DFT results

YGeBi (space group Cmcm), (001)-oriented surface, 12.4-Å-thick slab / r2SCAN+rVV10+SOC (remark: doubtful: it includes the strain energy of another functional's geometry) / surface energy σ: 0.8 J m-2